rhombohedral B7As2Sb5 (space group R3m); GGA-PBEsol; formation energy from the elements 0.30 eV/atom